baddeleyite-type HfO₂, titanium–lithium complex (Ti_Hf–Liᵢ), charge +1, atom: Ti with 7 O at 1.91 to 2.49 Å and 1 Li at 2.37 Å, part of the defect by r2SCAN => Bader charge of Ti (ground state) 2.29 e
ordered Hf₀.₅Zr₀.₅O₂ (space group Pc, monoclinic), lanthanum–titanium complex (La_Zr–Ti_Hf), polar orthorhombic phase, Hf and Zr in alternate (001) planes, charge -1, atom: Ti with 7 O at 1.85 to 2.42 Å, part of the defect by r2SCAN => Bader charge of Ti (ground state) 2.30 e
B1 MgO, boron–titanium complex (B_Mg–Ti_Mg), charge +3, atom: Ti with 6 O at 1.92 to 2.08 Å, part of the defect by r2SCAN => Bader charge of Ti (ground state) 2.27 e
IrSi (space group Pnma), Ti on Si's site by r2SCAN => Bader charge of Ti 1.60 e, magnetic moment of Ti 0 μB, relaxation volume 4.2 Å³, shortest Ti-Ir distance 2.46 Å, shortest Ti-Si distance 2.81 Å
wurtzite AlN, titanium–zinc complex (Ti_Al–Zn_Al), charge 0, atom: Ti with 4 N at 1.87 to 1.94 Å, part of the defect by r2SCAN => Bader charge of Ti (ground state) 2.00 e
Ni₂Si (space group Pnma, orthorhombic), titanium-on-nickel substitution, most stable of the symmetry-inequivalent sites by r2SCAN => Bader charge of Ti 1.39 e, magnetic moment of Ti 0 μB, relaxation volume 7.9 Å³, shortest Ti-Si distance 2.52 Å, shortest Ti-Ni distance 2.55 Å
orthorhombic Hf₀.₅Zr₀.₅O₂ sandwiched between two TiN(111) electrodes with 5.6 extra O/nm², Ti atom (bonded to 4 N at 2.05 to 2.13 Å and 2 O at 2.14 to 2.21 Å; bonded to the added N; in the electrode's outer plane that the polarization points towards) at interstitial N (1.5 Å outside the electrode's outer plane that the polarization points towards) in a stack by r2SCAN (remark: one small model of the interface; the oxide has a head-to-head domain wall; includes a wider rearrangement of the stack) => Bader charge of Ti (ground state) 1.78 e
monoclinic-phase HfO₂(001) capacitor with Ti₃AlC(001) electrodes, Ti atom (bonded to 2 C at 2.02 Å, 1 O at 2.05 Å and 2 Al at 2.83 to 2.91 Å; bonded to the added O; 2.2 Å into the electrode from the electrode's other outer plane) at interstitial O (4.1 Å into the electrode from the electrode's outer plane) in a stack by r2SCAN (remark: one small model of the interface; the stack's own moments are left out) => Bader charge of Ti (ground state) 1.37 e
bare rutile TiO2(110), surface Ti atom (bonded to H and 5 O; 1.0 Å below the adsorbate-free surface's top heavy atom) beside the adsorbed product of the step H2 → H* + H* (H2 dissociates at a bond to H), coverage 0.87 per nm² by r2SCAN on r2SCAN+rVV10 geometries (remark: the product may have lower forms) => Bader charge of Ti (ground state) 2.21 e
added Ti atom in a-Ga₂O₃, defect charge +4, ensemble average over cells by r2SCAN (remark: a learned potential made the glass) => Bader charge of Ti (at the transition state of migration) 2.24 e, net spin moment (at the transition state of migration) 0.0 μB, distance from Ti to its nearest atom (at the transition state of migration) 1.77 Å, strain energy of the glass (at the transition state of migration) 10.91 eV
bare GaAs(110), Ti atom (bonded to 4 N, and to As of the surface) of intact adsorbed Ti(NMe2)4, coverage 0.74 per nm² by r2SCAN on r2SCAN+rVV10 geometries => Bader charge of Ti (ground state) 1.99 e
an extra Ti atom in hydrogenated amorphous silicon carbonitride (SiCN:H) with 21% H, charge 0, mean over cells by r2SCAN (remark: the glass is a bond-switching model; a saddle is unconfirmed) => Bader charge of Ti (at the transition state of migration) 1.59 e, net spin moment (at the transition state of migration) 0.0 μB, distance from Ti to its nearest atom (at the transition state of migration) 1.93 Å, strain energy of the glass (at the transition state of migration) 5.58 eV
substitutional titanium on an zirconium site in a-Ru₅₀Zr₅₀, arithmetic mean over sites by r2SCAN (remark: a learned potential made the glass) => Bader charge of Ti 1.29 e, Bader volume of Ti 11.2 Å³, magnetic moment of Ti 0 μB, distance from Ti to its nearest atom 2.37 Å
Ta₄N₃ (space group I4/mmm, tetragonal), titanium at an interstitial site, vacancy-ordered rock-salt structure by r2SCAN => Bader charge of Ti 0.83 e, magnetic moment of Ti 0 μB, relaxation volume 16.5 Å³, shortest Ti-N distance 2.19 Å, shortest Ti-Ta distance 2.31 Å
HfB2 (space group P6/mmm), Ti on Hf's site by r2SCAN => Bader charge of Ti 1.51 e, magnetic moment of Ti 0 μB, relaxation volume -3.5 Å³, shortest Ti-B distance 2.48 Å, shortest Ti-Hf distance 3.13 Å
2H-WS₂, titanium-on-tungsten substitution, 2H polytype, at the measured lattice, charge 0, atom: Ti with 6 S at 2.40 Å, part of the defect by r2SCAN => Bader charge of Ti (ground state) 1.59 e